Task: estimate the HSE06 result for Cu3Pt (No. 65) (keeping the PtPd3 lattice).
Answer: density of states within about 0.2 eV of the Fermi energy 0.278 states/eV per atom and average Fermi velocity 8.810 10⁵ m/s

Q: What does r2SCAN give for AlAu2Zr (No. 225)?
A: The density of states within about 0.2 eV of the Fermi energy is 0.309 states/eV per atom, the average Fermi velocity is 7.554 10⁵ m/s, the polarization-averaged intraband plasma energy is 5.475 eV and the direction-averaged ρλ is 14.06 10⁻¹⁶ Ω m².

Q: What does HSE06 give for Hf2OZr2 (No. 123)?
A: The density of states within about 0.2 eV of the Fermi energy is 0.554 states/eV per atom, the VRH shear modulus G is 83.91 GPa, the E_VRH is 209.0 GPa, the elastic stiffness constant C11 is 219.9 GPa, the elastic stiffness constant C12 is 86.85 GPa and the elastic stiffness constant C13 is 100.5 GPa.

Task: estimate the HSE06 result for delta′-NNb (No. 194) (uniaxial [0001] strain of +1.6%).
Answer: density of states within about 0.2 eV of the Fermi energy 0.124 states/eV per atom, E_strain 5.193 meV/atom and σ (uniaxial, tension positive) 10.16 GPa

Q: What does r2SCAN give for Fe3Si4 (No. 139)?
A: The density of states within about 0.2 eV of the Fermi energy is 0.232 states/eV per atom, the electron spin polarization in an energy window around E_F is 84.53 % and the largest local spin magnetic moment μ_spin is 0.870 μ_B.

Task: estimate the PBEsol result for LaN2 (No. 15).
Answer: density of states within about 0.2 eV of the Fermi energy 0.486 states/eV per atom, polarization-averaged intraband plasma energy 5.000 eV and direction-averaged ρλ 10.85 10⁻¹⁶ Ω m²

Task: estimate the LDA result for InMg2Ni3 (No. 166).
Answer: density of states within about 0.2 eV of the Fermi energy 0.624 states/eV per atom

Q: What does r2SCAN give for LaOTiY2 (No. 123)?
A: The density of states within about 0.2 eV of the Fermi energy is 1.240 states/eV per atom, the polarization-averaged intraband plasma energy is 3.070 eV, the intraband plasma frequency ω_p (E ∥ ab) is 2.967 eV, the intraband plasma frequency ω_p (E ∥ c) is 3.266 eV, the direction-averaged ρλ is 15.13 10⁻¹⁶ Ω m² and the resistivity–mean free path product in the basal plane is 17.42 10⁻¹⁶ Ω m².

Task: estimate the LDA result for CoSi (No. 12).
Answer: density of states within about 0.2 eV of the Fermi energy 0.734 states/eV per atom and average Fermi velocity 3.524 10⁵ m/s

Q: What does r2SCAN give for N4ScTi3 (No. 65)?
A: The density of states within about 0.2 eV of the Fermi energy is 0.382 states/eV per atom.

Task: estimate the MS2 result for CoSn2 (No. 140) (uniaxial [110] strain of +3%).
Answer: density of states within about 0.2 eV of the Fermi energy 0.421 states/eV per atom

Task: estimate the rVV10 result for MoNbS3Se (No. 156) (uniaxial [11-20] strain of -1.5%).
Answer: density of states within about 0.2 eV of the Fermi energy 0.517 states/eV per atom, E_strain 2.189 meV/atom and σ (uniaxial, tension positive) -2.443 GPa

Task: estimate the WC result for Ta3W2Mo (P4/mmm).
Answer: density of states within about 0.2 eV of the Fermi energy 0.720 states/eV per atom

Q: What does mBEEF give for Ag3CdPt6 (No. 6) ((010) in-plane biaxial strain of +1.5%)?
A: The density of states within about 0.2 eV of the Fermi energy is 0.606 states/eV per atom.

Q: What does TM give for ScCu4Cd (F-43m)?
A: The density of states within about 0.2 eV of the Fermi energy is 0.503 states/eV per atom.

Q: What does r2SCAN give for CoGeNiSi3 (No. 160) (uniaxial [0001] strain of +1.6%)?
A: The density of states within about 0.2 eV of the Fermi energy is 0.198 states/eV per atom, the E_strain is 2.306 meV/atom and the σ (uniaxial, tension positive) is 3.535 GPa.

Q: What does vdW-DF3-opt2 give for BaCuZnIn (R3m) (on the lattice of BaPtZnIn)?
A: The density of states within about 0.2 eV of the Fermi energy is 0.685 states/eV per atom and the average Fermi velocity is 4.194 10⁵ m/s.

Q: What does HSE06 give for AgLaZn2 (No. 225)?
A: The density of states within about 0.2 eV of the Fermi energy is 0.356 states/eV per atom and the average Fermi velocity is 5.025 10⁵ m/s.

Task: estimate the PBEsol result for NbO6Pb2Ti (No. 123) (+2% biaxial (001) strain at constant perpendicular cell length).
Answer: density of states within about 0.2 eV of the Fermi energy 0.262 states/eV per atom, E_strain 13.55 meV/atom and mean in-plane stress σ_∥ (positive = tensile) 8.086 GPa

Task: estimate the HSE12s result for C4Nb2VW (No. 25).
Answer: density of states within about 0.2 eV of the Fermi energy 0.535 states/eV per atom

Q: What does rMS-RPBEl give for ordered W0.5Mo0.5Ru (No. 139)?
A: The density of states within about 0.2 eV of the Fermi energy is 0.999 states/eV per atom and the average Fermi velocity is 5.715 10⁵ m/s.

Q: What does HSE06 give for AgAuIn2 (No. 107)?
A: The density of states within about 0.2 eV of the Fermi energy is 0.279 states/eV per atom and the average Fermi velocity is 11.27 10⁵ m/s.

Q: What does HSE06 give for BaYPd2Ga2 (P-3m1)?
A: The density of states within about 0.2 eV of the Fermi energy is 0.585 states/eV per atom, the VRH shear modulus G is 11.59 GPa, the E_VRH is 32.70 GPa, the elastic stiffness constant C11 is 100.0 GPa, the elastic stiffness constant C12 is 55.60 GPa and the elastic stiffness constant C13 is 47.55 GPa.

Q: What does r2SCAN+rVV10 give for ordered Hf0.5Zr0.5Se1.5Te0.5 (No. 156) ((0001) in-plane biaxial strain of +1%)?
A: The density of states within about 0.2 eV of the Fermi energy is 0.115 states/eV per atom, the E_strain is 2.055 meV/atom and the mean in-plane stress σ_∥ (positive = tensile) is 1.207 GPa.